Computed values

Formula	Space group	Method	Result
La3CoWO6S3	P6_3/m	r²SCAN	V_zz(La) 7.22 ×10²¹ V/m²; EFG asymmetry (La) 0.85; La quadrupolar coupling magnitude 36.0 MHz; frequency of the uppermost La NQR line 7.11 MHz; V_zz(Co) -2.01 ×10²¹ V/m²; EFG asymmetry (Co) 0.00
Ba3Pd4Ge2	C2/m	r²SCAN	V_zz(Ge) 3.06 ×10²¹ V/m²; EFG asymmetry (Ge) 0.24; Ge quadrupolar coupling magnitude 14.5 MHz; frequency of the uppermost Ge NQR line 2.40 MHz